Simulation summary

Formula & Symmetry & System & Method & Remark & Result \\
\hline
CaLa$_{2}$Zn$_{6}$ & P6/mmm & - & DFT-HSE06 & doubtful: it includes the strain energy of another functional's geometry & formation enthalpy -0.32 eV atom⁻¹ \\
SnHfBr$_{6}$ & C2/m & - & r2SCAN+D3(BJ) & - & calculated min. direct gap 2.539 eV \\
Ir$_{3}$Cu$_{2}$ & R$\bar{3}$m & - & BLYP & - & calculated E$_{gap}$ 0.00 eV \\
Y$_{6}$CoBiSb & P$\bar{6}$ & ε$_{biax}$ = +3% in the (10$\bar{1}$0) plane & PBEsol+DMFT & - & largest screened d-shell local moment in the paramagnetic phase 0.231 μ_B; maximum equal-time d-shell moment 1.502 μ_B; effective mass enhancement 1.061 \\
B$_{6}$NSb$_{5}$ & Pmm2 & - & DFT-PBEsol & - & formation enthalpy 0.47 eV atom⁻¹ \\
CaSc$_{2}$FeO$_{6}$ & R$\bar{3}$ & - & CHGNet 0.3.0 (machine-learned potential) & - & G$_{Hill}$ 43.52 GPa; isotropic Young's modulus in the Voigt–Reuss–Hill (VRH) scheme 112.1 GPa; C$_{11}$ 201.7 GPa; C$_{12}$ 74.48 GPa; C$_{13}$ 35.89 GPa; C$_{33}$ 127.8 GPa \\
ZnSnS3 & R-3 & - & DFT (LDA) & doubtful: it includes the strain energy of another functional's geometry & formation enthalpy -0.57 eV atom⁻¹ \\
HfZrSnS$_{3}$Se$_{3}$ & Cm & - & PBE0 & - & onset of the high-absorption region (α ≥ 10/μm) 2.657 eV; reflectivity at 589 nm 27.67 %; index of refraction at 589 nm 3.219; index of refraction at 193 nm 2.870; extinction coefficient at 193 nm 1.529 \\
Ca$_{4}$Zr$_{3}$TiO$_{12}$ & P4/mmm & pressurized to 2 GPa & AM05 & - & harmonic average of the effective mass of holes over crystal directions 1.378 m_0 \\
KBiCl$_{6}$ & R$\bar{3}$m & - & GW (G0W0 from HSE06) & - & calculated min. direct gap 3.519 eV \\
α-O & C2/m & +2% [010] uniaxial strain, lateral dimensions fixed & HISS & - & maximum spin magnetic moment on a single atom 0.661 μ_B \\
FrKAlAgCl$_{6}$ & F$\bar{4}$3m & - & DFT-HSE06 & - & calculated E$_{gap}$ 3.82 eV \\
Li$_{2}$CaAg$_{2}$Bi$_{2}$ & R$\bar{3}$m & - & DFT-r2SCAN & - & formation enthalpy -0.51 eV atom⁻¹ \\
rocksalt NaF & Fm$\bar{3}$m & ε$_{biax}$ = +1.6% in the (001) plane & DFT-PBEsol & - & electron effective mass m* 0.56 m_0 \\
Zr$_{3}$Pt$_{2}$Ni & P2$_{1}$/m & - & SevenNet-0 (machine-learned potential) & - & average volume per atom 18.6 Å3/atom \\
Sn3PtS6Se2 & C2/m & - & r2SCAN+rVV10 & doubtful & electron effective mass m* 0.56 m_0 \\